According to ωB97X-D3(BJ), gaseous BrCl⁻ (doublet, anion of: bromine monochloride) has a Br-Cl distance of 2.712 Å.